[HSE06 ΔSCF on r2SCAN geometries] low-density amorphous InGaZnO4 (4.75 g/cm³), Zn atom (neighbours O at 1.80, 1.88 and 2.09 Å; nearest metal Ga at 2.83 Å; 2.53 Å from the defect) at an O vacancy (charge +2; the missing O was bonded to 1 In and 2 Zn; nearest metals In at 2.3 Å, Zn at 2.5 Å, Zn at 2.8 Å, Ga at 3.2 Å and Ga at 3.4 Å) (remark: not checked against measurements; a learned potential made the glass; without the cell's charged background, about 0.2 eV higher per unit of positive charge): core-level Zn 2p binding-energy shift (relative to its element's mean in the defect-free film) = 1.71 eV